Calculated properties

TiWCN (Pmm2, orthorhombic) by DFT (LDA) -> density of states within about 0.2 eV of the Fermi level 0.651 states/eV per atom, mean Fermi velocity 2.498 10⁵ m/s
TaNbCo3Cu3 (P-6m2, hexagonal) by DFT-r2SCAN -> density of states within about 0.2 eV of the Fermi level 0.773 states/eV per atom
AgCoSn (I4/mmm) by DFT-r2SCAN -> density of states within about 0.2 eV of the Fermi level 0.412 states/eV per atom, spin polarisation near the Fermi level -24.48 %, largest spin moment on one atom 1.529 μB
TiCrCo2Sb2 (R3m) by vdW-DF -> density of states within about 0.2 eV of the Fermi level 0.515 states/eV per atom, spin polarisation near the Fermi level 99.82 %, largest spin moment on one atom 2.455 μB
ditantalum silicide (I4/mcm, tetragonal), under biaxial strain of +3% in the (100) plane by DFT-PBE -> density of states within about 0.2 eV of the Fermi level 0.531 states/eV per atom
ordered Ge0.5Si1.5C3 (Cm, monoclinic), under biaxial strain of +2.4% in the (010) plane by DFT-r2SCAN -> density of states within about 0.2 eV of the Fermi level 0.143 states/eV per atom, mean in-plane stress, positive in tension 6.840 GPa
GeNbCSn (R3m, rhombohedral) by LAK -> density of states within about 0.2 eV of the Fermi level 0.392 states/eV per atom, mean Fermi velocity 7.092 10⁵ m/s
TiTaCN (R3m, rhombohedral) by DFT (LDA) -> density of states within about 0.2 eV of the Fermi level 0.316 states/eV per atom, mean Fermi velocity 7.049 10⁵ m/s
Ru2Cl3Br3 (Amm2) by vdW-DF-C09 -> density of states within about 0.2 eV of the Fermi level 0.699 states/eV per atom, shear modulus (Hill average) 12.87 GPa, Young's modulus (Hill average) 33.80 GPa
Nb2AsP (Imm2), +1% biaxial strain in the (001) plane by TPSS (remark: doubtful) -> density of states within about 0.2 eV of the Fermi level 0.176 states/eV per atom
ordered Sr0.5Ca0.5RuO3 (Amm2, orthorhombic), -1% strain applied along the [010] axis by DFT-PBE -> density of states within about 0.2 eV of the Fermi level 0.654 states/eV per atom
MoRu4 (P-6m2, hexagonal) by DFT-PBEsol -> density of states within about 0.2 eV of the Fermi level 0.941 states/eV per atom
Pb2NbTiO6 (R3m, rhombohedral) by vdW-DF-C09 -> density of states within about 0.2 eV of the Fermi level 0.267 states/eV per atom
copper gallium oxide (P3m1, trigonal), at p = 6 GPa by DFT-PBE (remark: doubtful: the average over energy may be far from the value at the Fermi level itself, and can even change the other way) -> density of states within about 0.2 eV of the Fermi level 0.415 states/eV per atom
CaIn2Sn (P4/mmm, tetragonal), using the CaSnPb2 cell parameters by DFT-r2SCAN -> density of states within about 0.2 eV of the Fermi level 0.508 states/eV per atom
GeV2Te4 (I-4m2, tetragonal), using the GeSb2Te4 cell parameters by DFT-PBEsol -> density of states within about 0.2 eV of the Fermi level 0.814 states/eV per atom, spin polarisation near the Fermi level 98.09 %, largest spin moment on one atom 2.247 μB
NbSbI (P3m1, trigonal) by PBE+D3(BJ) -> density of states within about 0.2 eV of the Fermi level 0.871 states/eV per atom, mean Fermi velocity 3.411 10⁵ m/s
TaNbCN (P4/mmm, tetragonal), under biaxial strain of -1.2% in the (001) plane by DFT-r2SCAN -> density of states within about 0.2 eV of the Fermi level 0.364 states/eV per atom, mean Fermi velocity 9.082 10⁵ m/s, energy relative to the unstrained cell 8.333 meV/atom, mean in-plane stress, positive in tension -10.19 GPa
Fe4SbAs (P4mm), -3.6% biaxial strain in the (110) plane by DFT-PBEsol -> density of states within about 0.2 eV of the Fermi level 0.902 states/eV per atom, spin polarisation near the Fermi level -34.66 %, largest spin moment on one atom 2.332 μB, mean in-plane stress, positive in tension -9.309 GPa
Cu6GaGe (Pmm2, orthorhombic) by DFT-PBEsol -> density of states within about 0.2 eV of the Fermi level 0.279 states/eV per atom
TaNbRu2 (P4/mmm) by DFT-PBE -> density of states within about 0.2 eV of the Fermi level 0.899 states/eV per atom, shear modulus (Hill average) 82.54 GPa, Young's modulus (Hill average) 221.7 GPa, elastic constant C11 393.8 GPa, elastic constant C12 139.5 GPa, elastic constant C13 180.4 GPa
L12 TaCo3, under biaxial strain of -1.5% in the (110) plane by optB88-vdW -> density of states within about 0.2 eV of the Fermi level 0.994 states/eV per atom, mean Fermi velocity 2.568 10⁵ m/s, energy relative to the unstrained cell 8.552 meV/atom, mean in-plane stress, positive in tension -8.361 GPa
ordered Ta0.5Nb0.5As0.5P0.5 (Imm2, orthorhombic), under biaxial strain of -0.8% in the (100) plane by PW91 (remark: doubtful: the k-mesh, or the interpolation on it, may be too coarse) -> density of states within about 0.2 eV of the Fermi level 0.148 states/eV per atom
PtNiAlAs (Pmn21), +1.5% biaxial strain in the (001) plane, other dimensions held by DFT-PBE -> density of states within about 0.2 eV of the Fermi level 0.334 states/eV per atom, energy relative to the unstrained cell 6.412 meV/atom, mean in-plane stress, positive in tension 4.362 GPa
TlGaBi2 (P4/mmm, tetragonal), at p = 6 GPa by DFT (LDA) (remark: doubtful) -> density of states within about 0.2 eV of the Fermi level 0.405 states/eV per atom
cobalt diantimonide (Pnnm, orthorhombic), ε = +2% along [010], all other strain components zero by DFT-PBEsol -> density of states within about 0.2 eV of the Fermi level 0.315 states/eV per atom, energy relative to the unstrained cell 5.998 meV/atom, uniaxial stress, positive in tension 4.854 GPa
VIrSi2 (Pmc2_1, orthorhombic) by DFT-r2SCAN -> density of states within about 0.2 eV of the Fermi level 0.411 states/eV per atom
MnVAsP (P3m1, trigonal) by WC -> density of states within about 0.2 eV of the Fermi level 0.713 states/eV per atom, mean Fermi velocity 2.266 10⁵ m/s, spin polarisation near the Fermi level -0.27 %, largest spin moment on one atom 1.746 μB
SnZrS2Te2, sheet, +0.75% biaxial strain in its plane by DFT-r2SCAN -> density of states within about 0.2 eV of the Fermi level 0.271 states/eV per atom
VMoC2 (P4/mmm, tetragonal) by DFT-r2SCAN -> density of states within about 0.2 eV of the Fermi level 0.539 states/eV per atom, mean Fermi velocity 5.671 10⁵ m/s
ScTaO2 (Pnnm, orthorhombic), under biaxial strain of +0.5% in the (100) plane by DFT-PBE -> density of states within about 0.2 eV of the Fermi level 0.300 states/eV per atom
ordered Hf0.5Zr0.5N (P4/mmm, tetragonal), under biaxial strain of +2.4% in the (001) plane by DFT-PBEsol -> density of states within about 0.2 eV of the Fermi level 0.319 states/eV per atom, mean Fermi velocity 9.866 10⁵ m/s, energy relative to the unstrained cell 23.87 meV/atom, mean in-plane stress, positive in tension 13.61 GPa